amorphous InGaZnO$_4$ quenched at 3 K/ps, O atom (bonded to 2 In and 2 Ga; to 1 In and 2 Ga without the defect; 3.13 Å from the defect) at an O vacancy holding one H (charge +1; as H on metal; the missing O was bonded to 2 In, 1 Ga and 1 Zn; nearest metals In at 2.1 Å, Zn at 2.2 Å, Ga at 2.2 Å, In at 2.8 Å and Ga at 3.3 Å) by r2SCAN meta-GGA (remark: such values missed their lab check; a learned potential made the glass; includes a lasting rearrangement of the glass) => C_Q(¹⁷O) 2.65 MHz, η (EFG) 0.64
HF on an a-SiO$_2$ slab with surface densities of 2.1 trimethylsiloxy and 2.1 OH per nm², adsorbed as the whole molecule, 0.69 per square nanometre by RPA+rSE@PBEsol//r2SCAN+rVV10 (remark: not checked against measurements; distant slab atoms move, so it may depend on the cell's size; one small patch, and a learned potential made the glass; the surface is metastable, as it has a lower form) => energy of adsorption, negative when adsorption is favorable -0.54 eV